Simulation summary

| formula | space group | functional | shear modulus [GPa] | Young's modulus [GPa] | experimental value |
|---|---|---|---|---|---|
| SrCoO2 | Pca21 | r²SCAN | 33 | 89 | - |
| VSrF4 | Cmc2_1 | r2SCAN+U | 25 | 67 | - |
| NiMg6NaO8 | I4/mmm | r2SCAN+U | 112 | 273 | - |
| 9R-BaRuO3 | R-3m | r²SCAN | 45 | 120 | - |
| Al2Ge2O7 | P-1 | r²SCAN | 138 | 347 | - |
| MgSn2VO6 | P-1 | r2SCAN+U | 34 | 84 | - |
| Ti10Sc8N21 | C2/m | r²SCAN | 124 | 306 | - |
| AlMn2NbC2 | P6_3/mmc | r²SCAN | 118 | 291 | - |
| phi-Al10Mn3 | - | r²SCAN | 72 | 175 | - |
| G-phase Al12Mn | - | r²SCAN | 66 | 156 | - |
| CuMg2InTe4 | I-42m | r²SCAN | 17 | 44 | - |
| TiHf2C3 | P-3m1 | r²SCAN | 189 | 453 | - |
| FeNbGe | Pnma | r²SCAN | 83 | 216 | - |
| AlMn8Ti7H2 | P4/mmm | r²SCAN | 52 | 122 | - |
| MoAl2BO6 | Pnma | r2SCAN+U | 127 | 318 | - |
| Sr3Co2O6 | Ccce | r2SCAN+U | 59 | 151 | - |
| Ti2MnNiSi2 | P21/m | r2SCAN+rVV10 | 104 | 256 | - |
| FeO | I4_1/acd | r2SCAN+U | 34 | 93 | FeO (cubic, Fm-3m): shear modulus 46.8 GPa (single crystal, isotropic average, zero-pressure intercept of linear fit below 4.7 GPa, GHz ultrasonic interferometry) |
| TiZnBi2O6 | Cm | r2SCAN+D4 | 37 | 97 | - |
| Pd6RhFe | Fm-3m | r²SCAN | 75 | 199 | - |
| Nb2TaC3 | P6_3/mmc | r²SCAN | 214 | 525 | - |
| Mo3N2 | R-3m | r²SCAN | 154 | 401 | - |
| Na3CoC2O6Cl | Fd-3 | r2SCAN+U | 31 | 77 | - |
| GaGe3Sb | Imma | r2SCAN+rVV10 | 41 | 100 | - |
| Cu3Pd2K | P6/mmm | r²SCAN | 41 | 106 | - |
| Ca4GeSi4O14·5H2O | P1 | r2SCAN+rVV10 | 53 | 132 | - |
| Te2Se4 | C2/m | r2SCAN+rVV10 | 5 | 14 | - |
| V3AlN4 | P6_3/mmc | r²SCAN | 272 | 642 | - |
| Mn6As2Te3 | Cmme | r2SCAN+rVV10 | 20 | 49 | - |
| FeCuGe | Pbcm | r²SCAN | 38 | 103 | - |
| Fe2Ti | P6_3/mmc | r²SCAN | 88 | 220 | - |
| FePO4 | Pbca | r2SCAN+U | 13 | 24 | - |